Computed values

Ni7Te in I4/m by a learned potential, on slabs that it relaxed and DFT didn't -> ⟨γ⟩_Wulff (MLIP-relaxed slabs, not DFT-relaxed) 1.52 J/m^2, percentage area of the dominant form in the equilibrium habit, from slabs optimised with a machine-learned interatomic potential and not DFT 49 %, flatness of the equilibrium crystal shape from slabs relaxed with a machine-learning potential rather than DFT 1, elongation of the equilibrium crystal shape from slabs relaxed with a machine-learned potential rather than DFT 1.38, sphericity Ψ of the Wulff construction from slabs optimized with a machine-learned interatomic potential and not with DFT 0.92
KSc3O5 in C2/m, monoclinic by r²SCAN+rVV10 -> V/N 13.5 Å3/atom
Ba35ZnO36 in Cm by r²SCAN0 -> E_form -2.69 eV per atom
Pd5AuSn2 in P4/mmm, tetragonal by r²SCAN -> calculated density 12.22 g/cc, DOS(E_F) 0.39 per eV per atom